Computed values

Q: What does r2SCAN give for LaBi₆O₂₀P₄ in P1̄?
A: The average QTAIM charge of La is 2.27 e, the average QTAIM charge of Bi is 1.95 e, the average QTAIM charge of P is 3.86 e and the average QTAIM charge of O is -1.47 e.

Q: What does r2SCAN+rVV10 give for NaK₂I₃ in Immm?
A: The E_hull is 14 meV/atom, the cohesive energy per atom is 2.83 eV per atom, the D_calc is 3.37 g cm⁻³ and the DFT+SOC formation energy is -1.591 eV per atom.

Task: estimate the r2SCAN result for Y6As2P3S in C2/m.
Answer: Y 4d PDOS at E_F (states/eV/Y atom) 0.25, As 4s PDOS at E_F (states/eV/As atom) 0.001, As 4p PDOS at E_F (states/eV/As atom) 0.060, P 3p PDOS at E_F (states/eV/P atom) 0.049 and S 3p PDOS at E_F (states/eV/S atom) 0.036

Q: What does r2SCAN give for IrLa₂Ge₃ in P6/mmm?
A: The La 5d PDOS at E_F (states/eV/La atom) is 0.54, the La 4f PDOS at E_F (states/eV/La atom) is 0.082, the Ir 5d PDOS at E_F (states/eV/Ir atom) is 0.46, the Ge 4s PDOS at E_F (states/eV/Ge atom) is 0.008 and the Ge 4p PDOS at E_F (states/eV/Ge atom) is 0.26.

Q: What does r2SCAN give for SrCdGa4O8 in Imm2?
A: The m_h* along a is 1.8 m_0, the hole effective mass along the b axis is 5.7 m_0 and the hole effective mass along the c axis is 18 m_0.

Q: What does r2SCAN give for the 99Ru Mössbauer spectrum of RuFeNb₂Sb₂ in Pm?
A: The ⟨δ⟩ relative to Ru metal is -0.19 mm/s.

Q: What does r2SCAN give for Ca2NiIr3 in R-3m?
A: The unscreened free-electron (Drude) plasma energy is 3.89 eV, the smallest principal value of unscreened ħω_p is 2.84 eV, the Q_LSP (−ε′/ε″) at 633 nm is 0.58, the solar absorptance at zero transmittance is 33 %, the luminous transmittance of a 10 nm thick film is 19 % and the width of the hyperbolic frequency range is 0.00 eV.

Q: What does r2SCAN give for Cu₇Pt₄Rh in P3̄m1?
A: The average QTAIM charge of Rh is -0.20 e, the average QTAIM charge of Pt is -0.33 e and the average QTAIM charge of Cu is 0.22 e.

Q: What does r2SCAN give for Au3Sb in Pnma?
A: The computed E_gap with SO coupling is 0.00 eV.

Task: estimate the r2SCAN shifted to the HSE06 gap result for BiO2 in Pmc21.
Answer: computed optical absorption onset relative to E_g 0.30 eV, energy at which direct absorption first reaches 10 per micrometre 2.27 eV, direct optical absorption coefficient α at λ = 589 nm 2.0 per μm and theoretical maximum power conversion efficiency of a 0.5 μm thick solar cell from direct absorption 17.3 %

Task: estimate the r2SCAN result for Ga₄Mg₄Ca₃ in Immm.
Answer: D(E_F) 0.56 per eV per atom

Q: What does r2SCAN give for CsNaAu2 in Pnma?
A: The average QTAIM charge of Cs is 0.75 e, the average QTAIM charge of Na is 0.81 e and the average QTAIM charge of Au is -0.78 e.

Task: estimate the r2SCAN result for In₃NiMg₂ in Cmcm.
Answer: Ni 3d PDOS at E_F (states/eV/Ni atom) 0.30, In 5s PDOS at E_F (states/eV/In atom) 0.044 and In 5p PDOS at E_F (states/eV/In atom) 0.25

Q: What does r2SCAN+rVV10 give for La2SnTe in C2/c (remark: metallic, and in good metals electrons carry most of the heat)?
A: The bulk/shear modulus ratio is 1.81, the compressional wave velocity is 3.81 km s⁻¹, the transverse speed of sound is 2.15 km s⁻¹, the mean sound velocity v_m is 2.39 km s⁻¹, the Debye temperature is 218 K and the glass limit of κ_lat is 0.42 W/m·K.

Task: estimate the r2SCAN result for Rb3(B12H12)Br in R-3m.
Answer: V_zz(Rb) -3.04 ×10²¹ V/m², asymmetry parameter η of the Rb EFG tensor 0.21, absolute value of the nuclear quadrupole coupling constant of rubidium 9.81 MHz, highest zero-field quadrupole resonance frequency of the Rb nuclei 4.94 MHz, V_zz(Br) -1.32 ×10²¹ V/m² and asymmetry parameter η of the Br EFG tensor 0.00

Task: estimate the r2SCAN result for Al₃AuCo₂ in P4/mmm.
Answer: 450 nm reflectance 45 %, 550 nm reflectance 43 %, 633 nm reflectance 42 % and 650 nm reflectance 43 %